[r²SCAN] Ta11TcGe24 (C222): lowest optical vibration at Γ = 76 cm⁻¹, highest vibration at Γ, without the longitudinal shift = 256 cm⁻¹